{"formula": "Si₂Ge≡Si• centre near the HfO2/SiO2/Si0.5Ge0.5(001) interface, Si0.5Ge0.5 pseudomorphically strained to Si", "case": "0.6 Å into the Si0.5Ge0.5 from interface 4, the lower (001) face of Si0.5Ge0.5 against SiO2, total charge +1, reaction: Si-H + H on an anion → bare Si + H2", "xc": "HSE06 hybrid DFT", "remark": "one path at one site in one model; this method missed its lab check", "energy of the transition state relative to the neutral dangling bond alone, H2 in the gas and a hole at the valence edge of Si0.5Ge0.5 [eV]": 0.95, "energy of the final state relative to the neutral dangling bond alone, H2 in the gas and a hole at the valence edge of Si0.5Ge0.5 [eV]": 0.60}